DFT results

formula & case & method & remark & result \\
\hline
gaseous ZnMePh & name: methyl(phenyl)zinc & ωB97X-D3(BJ) & - & ZPE 3.445 eV \\
bare amorphous InGaZnO4 & C atom (in CH3AlCl; bonded to 3 H and Al) of reacted AlMe2Cl (split into CH3AlCl (on O) and CH3 (on O)), coverage 0.86 per nm² & r2SCAN ΔSCF on r2SCAN+rVV10 geometries & its lab check passed, but had no case like this; one small patch, and a learned potential made the glass; other products may be lower & C 1s core ionization energy (relative to the vacuum level of the surface with no adsorbate, calibrated using one experimental peak) 289.38 eV \\
corundum (Al$_2$O$_3$) & substitutional bromine on the oxygen site, N↑ − N↓ equivalent to 1 μB at q = +2 and 0 μB at q = +1, higher-lying local minimum at q = +1 & HSE06 + one-dimensional multiphonon theory & one charge is never the lowest (negative U); other routes probably dominate; such values missed their lab check badly, and real capture can be far faster & direct NMP hole capture cross section, 300 K, charge state +1 3.8e-21 cm²; direct NMP hole capture cross section, 150 K, charge state +1 5.4e-22 cm²; direct NMP hole capture cross section, 450 K, charge state +1 8.5e-21 cm²; direct multiphonon rate coefficient for hole capture at T = 300 K into the defect with initial charge q = +1 3e-14 cm³/s; E$_a$ of the hole-capture cross-section σ$_p$(T) around 300 K (initial charge state q = +1) 0.06 eV \\
Ga$_2$O$_3$ in the amorphous state & O atom (bonded to 3 Ga; 2.73 Å from the defect) at an O vacancy holding one H (charge -1; as H on metal; the missing O was bonded to 4 Ga; nearest metals Ga at 1.2 Å, Ga at 1.5 Å, Ga at 3.2 Å, Ga at 3.4 Å and Ga at 3.4 Å) & LAK on r2SCAN geometries & such values missed their lab check; a learned potential made the glass; metals trap two of the electrons, and in HSE06 such forms are almost never as stable as charge +1 & ¹⁷O C_Q 6.57 MHz \\
single gas-phase pair of neutral Na and Os atoms & collision treated classically, repulsive wall only, lowest state found, as a function of relative translational energy & scalar-relativistic ωB97M-V & not checked against measurements & transport cross-section σ$_{tr}$ at E = 100 eV 3.63 Å²; transport cross-section σ$_{tr}$ at E = 300 eV 2.17 Å²; transport cross-section σ$_{tr}$ at E = 1000 eV 1.12 Å²; transport cross-section σ$_{tr}$ at E = 3000 eV 0.560 Å² \\
Mo(CH3NCH2) adsorbed on Mo(321) & - & rev-vdW-DF2 & this method missed its lab check & E$_f$ (vs. Mo(s), CH$_4$(g), NH$_3$(g), H$_2$(g)) 0.94 eV \\
single gas-phase pair of neutral Cu and Sn atoms & lowest state found, impact parameter b = 0, vs. E$_{cm}$ & scalar-relativistic PBE0 & not checked against measurements & turning-point distance for a collision energy of 1000 eV 0.625 Å; turning-point distance for a collision energy of 3000 eV 0.4515 Å \\
Pt-substituted ZrSi$_2$(021) (Si-terminated, one Si → Pt, site depth 5.6 Å) & axes c < a < b & RPBE on rescaled rev-vdW-DF2 geometries & the same calculation in rev-vdW-DF2 missed its lab check on pure metals & substitution energy of Pt for Si relative to bulk Pt and bulk Si 0.30 eV \\
SiCl4 adsorbed on hydroxylated monoclinic ZrO2(001), with 7.5 bridging OH per nm² & coverage 0.93 per nm², intact & r2SCAN+rVV10 & - & Q$_{Bader}$(adsorbate), net 0.07 e; vacuum-level change caused by the adsorbate 0.51 eV \\
amorphous indium zinc oxide with an atomic In:Zn ratio of 2:1 & O atom (bonded to 1 In and 3 Zn; 2.82 Å from the defect) at an O vacancy holding one H (charge +1; as H on metal; the missing O was bonded to 2 In and 2 Zn; nearest metals In at 2.1 Å, Zn at 2.2 Å, Zn at 2.6 Å, In at 2.6 Å and Zn at 3.3 Å) & HSE06 on r2SCAN geometries & such values missed their lab check; a learned potential made the glass & ¹⁷O C_Q -2.62 MHz \\
I-covered Al(110) at a coverage of 1.1 I atoms/nm², starting from the clean surface & reaction 1/2 I2(g) → I(surface), 0.90 nm² supercell & RPBE//r2SCAN+rVV10 & r2SCAN+rVV10 missed its lab check & mean energy of reaction for building up this coverage from zero -1.29 eV \\
bismuth-doped silicon (Fd-3m) with a substitutional dopant concentration of 9.2×10²⁰ cm⁻³ (1.85 at.%) & periodic arrangement of neutral dopant atoms, cell size and shape as in the undoped r2SCAN bulk & r2SCAN & not checked against measurements & theoretical ΔE$_g$ from dopant-induced strain only 0.022 eV \\